[r2SCAN+rVV10] bare Si(100) in the p(2×2) buckled-dimer reconstruction, surface Si atom (bonded to 3 Si, and to Zr of the adsorbate; 0.2 Å below the adsorbate-free surface's top heavy atom) beside intact adsorbed ZrCp(NMe2)3, coverage = 0.85/nm2 (remark: partly dissociated, with a bond stretched by over 18%): smallest bonded Si–Si distance = 2.34 Å, longest Si–Si bond length = 2.38 Å, Si–Zr(ads) bond length = 3.10 Å